r2SCAN meta-GGA predicts that Ir1 Mn2 O4 in P2/m has a magnetization M of 1.29 μ_B/atom.
B3LYP gives RbMgCrCl6 in P312 (spins ferromagnetic) a magnetization M of 0.33 μ_B/atom.
HSE06 hybrid DFT gives As2 Bi3 Ca3 P1 S3 in Cm a mean Bi-site bond distance (CN = 6) of 2.963 Å.
SevenNet-0 (machine-learned potential) predicts that In2 Ir2 Mg1 Nb3 Ni1 in Amm2 (on the lattice of MgZr3Ir2NiIn2) (remark: doubtful: it relaxed to a cell whose proportions differ from the given one's by over 8%) has a B_0 of 89 GPa.
TPSS gives Br1 O6 Rh1 Sr1 in P312 a computed energy gap of 1.29 eV.
MS2 predicts that In2SnTe in I-42d (remark: doubtful: it includes the strain energy of another functional's geometry) has a ΔE_f of -0.10 eV/atom.
r2SCAN meta-GGA gives V1 W1 Zr1 in Imma a maximum distance from V to its first-shell neighbors of 2.663 Å.
GGA-PBEsol predicts that a two-dimensional crystal of S4 Se2 Sn3 (+3% biaxial strain in its plane) has a computed energy gap of 1.04 eV.
HSE06 hybrid DFT predicts that Ge4 Ir5 Ru1 Ta2 in I4/mmm (+1.6% biaxial strain in the (001) plane) (remark: doubtful) has an energy relative to the unstrained structure of 11.08 meV atom⁻¹.
HSE06 hybrid DFT predicts that La1 O4 Sr1 V1 in Cmcm has a magnetization M of 0.29 μ_B/atom.
GGA-PBEsol predicts that Ca8Bi3SbO2 in Amm2 has a computed energy gap of 0.76 eV.
HSE06 hybrid DFT predicts that La2 Ni1 Pd1 Sb2 in P-6m2 has an average volume per atom of 24.5 Å³ per atom.
r2SCAN meta-GGA predicts that Sc6O6SeS2 in P-31m has a θ_D from elastic constants of 605.0 K.
r2SCAN meta-GGA predicts that B1 Be2 H2 K1 O3 in R32 has an average volume per atom of 11.1 Å³ per atom.
GGA-PBEsol predicts that Cu2 Ga1 Pd4 Y1 in R-3m has an average volume per atom of 15.1 Å³ per atom.
PET-OMAD-S (machine-learned potential) gives Be2 P4 Si1 Sn1 in I-4 an average volume per atom of 18.0 Å³ per atom.
DD-r2SCANH predicts that KP3O8 in C2/m has an absorption edge at α = 10 μm⁻¹ of 10.70 eV, a R at 589 nm of 4.080 %, a n at 589 nm of 1.506, a k (589 nm) of 0.000, a n at 193 nm of 1.567 and a k (193 nm) of 0.000.
HSE06 hybrid DFT gives Zr2Ga3 in Cmcm a ΔE_f of -0.63 eV/atom.
vdW-DF3-opt2 gives Co2 Sb2 Zr1 in P-3m1 (at 1.5 GPa) a N(E) within ~0.2 eV of E_F of 0.785 states/eV per atom.
HISS predicts that β-Mg2V2O7 (remark: doubtful) has a CBM effective mass of 4.66 m₀.
HSE06 hybrid DFT predicts that Br1 Cl2 Li2 Rb1 in Immm (remark: doubtful) has a harmonic average of the effective mass of holes over crystal directions of 1.503 m₀.
Experimentally, unstrained InGaO3 (β-Ga2O3 type, C2/m) has a band gap of 3.3 eV (approximate). HSE06 hybrid DFT gives hexagonal InGaO3 (+3.38% shear strain between [11-20] and [0001]) a computed minimum direct band gap of 3.489 eV, an energy relative to the unstrained structure of 4.158 meV atom⁻¹ and a shear stress of 3.422 GPa.
r2SCAN meta-GGA predicts that Au2 Bi1 In1 in P4/mmm has a unit cell dimension a of 4.106 Å, a unit cell dimension c of 5.802 Å, a ρ of 12.19 g cm⁻³, a mean nearest-neighbour distance of 2.901 Å, a shortest Au nearest-neighbour distance of 2.901 Å and a maximum distance from Au to its first-shell neighbors of 2.903 Å.
r2SCAN meta-GGA gives chalcopyrite AgAlSe2 in I-42d (-1.6% uniaxial strain along [110]) a median energy of optical transitions of 5.859 eV, an energy relative to the unstrained structure of 1.082 meV atom⁻¹ and a tension-positive uniaxial stress of -0.871 GPa.
GGA-PBEsol gives Ag2 Cr1 Ga1 O4 in C2/m a computed energy gap of 0.51 eV.
PET-OMAD-S (machine-learned potential) gives AgCuHgSnS4 in I-4 an isotropic shear modulus μ (Hill approximation) of 15.92 GPa, an E_Hill of 44.13 GPa, a c11 of 77.45 GPa, a c12 of 60.90 GPa, a c13 of 57.77 GPa and a c33 of 74.70 GPa.
GGA-PBEsol predicts that Ga2 Ge1 In2 S6 Sn1 in Amm2 has a computed energy gap of 0.00 eV.
r2SCAN meta-GGA gives CoIr2Pd3 in R32 (remark: doubtful: it includes the strain energy of another functional's geometry) a ΔE_f of 0.16 eV/atom.
TM predicts that Pb2RuTaO6 in P4/mmm has an average volume per atom of 13.0 Å³ per atom.
DFT-LDA predicts that Al1 Cd2 in Immm has a computed energy gap of 0.00 eV.
GGA-PBEsol gives Ag1 Bi1 In2 Ni3 in Cm an average volume per atom of 17.4 Å³ per atom.
rigid-ion Morse (force field) gives Ba1 Ge2 O6 Zn1 in R-3 (on the lattice of SrZnGe2O6) a c44 of 24.02 GPa, a VRH Poisson's ratio of 0.316, a longitudinal acoustic velocity (polycrystalline average) of 5.934 km/s, a v_t (polycrystal) of 3.079 km/s and a θ_D from elastic constants of 431.0 K.